Co₈W in I4/mmm
functional: HSE06
remark: doubtful: it includes the strain energy of another functional's geometry
E_form: 0.11 eV per atom

cubic Y₂O₃
functional: optB88-vdW
remark: doubtful: it includes the strain energy of another functional's geometry
E_form: -3.96 eV per atom
experimental value: formation enthalpy = -1905 kJ/mol (C-type)

ordered Hf₀.₅Zr₁.₂₅Ti₀.₂₅CN in C2/m
functional: HSE06
remark: doubtful: it includes the strain energy of another functional's geometry
E_form: -1.44 eV per atom

TlLi₂AsS₄ in I4̄2m
functional: TM
remark: doubtful: it includes the strain energy of another functional's geometry
E_form: -0.71 eV per atom